Computed values

| crystal | symmetry | system | theory | result |
|---|---|---|---|---|
| AsSeCl | #156 | (0001) biaxial strain, ε$_{∥}$ = +3%, ε$_{⊥}$ = 0 | revM11 | calculated E$_{gap}$ 5.83 eV |
| SbNO | Cc | -0.5% biaxial strain in the (001) plane | r²SCAN | strain energy E$_{s}$ 0.098 meV atom⁻¹; average in-plane normal stress (+ tensile, − compressive) -0.147 GPa |
| OsB | #71 | - | r2SCAN+SOC | average DOS within approximately ±0.2 eV of the Fermi level 0.226 states/eV per atom; mean magnitude of the group velocity on the Fermi surface 7.829 10⁵ m/s |
| Pd$_{3}$TeSe$_{5}$ | #156 | - | BEEF-vdW | calculated E$_{gap}$ 0.00 eV |
| Pb2BeS3 | Immm | - | PBEsol | average DOS within approximately ±0.2 eV of the Fermi level 0.129 states/eV per atom |
| VCo$_{3}$Al$_{2}$ | #123 | - | HSE06 | total magnetic moment per atom 0.45 μB/atom |
| SrGaB$_{2}$S$_{5}$O | #1 | - | r²SCAN | V/N 19.1 Å³ per atom |
| TaGaP | P4/nmm | - | r²SCAN | formation energy -0.50 eV per atom |